{"formula": "a-InGaZnO4 (low density, 4.75 g/cc)", "case": "Zn atom (bonded to 4 O at 1.89 to 2.12 Å), quenched, defect-free, sample ID 1", "xc": "LAK on r2SCAN geometries", "remark": "such values missed their lab check; a learned potential made the glass", "C_Q (e²qQ/h) of ⁶⁷Zn [MHz]": 24.5}
{"formula": "indium zinc oxide (amorphous, 1 In per 3 Zn)", "case": "Zn atom (bonded to 4 O at 1.92 to 2.04 Å), quenched, defect-free, sample ID 2", "xc": "r²SCAN", "remark": "such values missed their lab check; a learned potential made the glass", "C_Q (e²qQ/h) of ⁶⁷Zn [MHz]": -19.9, "EFG tensor asymmetry": 0.87}
{"formula": "amorphous In-Ga-Zn-O (In:Ga:Zn = 1:1:4)", "case": "Zn atom (bonded to 4 O at 1.94 to 1.99 Å) (the lower in coupling of 2 such), quenched, defect-free, sample ID 3", "xc": "r²SCAN", "remark": "such values missed their lab check; a learned potential made the glass; the sign means little, as η is near 1", "C_Q (e²qQ/h) of ⁶⁷Zn [MHz]": 11.8, "EFG tensor asymmetry": 0.97}
{"formula": "amorphous In-Ga-Zn oxide (In:Ga:Zn = 1:1:2)", "case": "Zn atom (bonded to 4 O at 1.91 to 2.31 Å), defect-free, quenched sample 5", "xc": "LAK on r2SCAN geometries", "remark": "such values missed their lab check; a learned potential made the glass", "C_Q (e²qQ/h) of ⁶⁷Zn [MHz]": 37.2}
{"formula": "amorphous In-Ga-Zn oxide (In:Ga:Zn = 2:1:1)", "case": "Zn atom (bonded to 4 O; 3.05 Å from the defect) (the lower in coupling of 2 such) at an O vacancy holding two H (charge 0; as two H on metals; the missing O was bonded to 2 Ga and 1 Zn; nearest metals Ga at 1.9 Å, Zn at 1.9 Å, Ga at 2.2 Å, Ga at 2.8 Å and In at 3.6 Å)", "xc": "HSE06 on r2SCAN geometries", "remark": "such values missed their lab check; a learned potential made the glass; includes a lasting rearrangement of the glass; the sign means little, as η is near 1", "C_Q (e²qQ/h) of ⁶⁷Zn [MHz]": -27.7}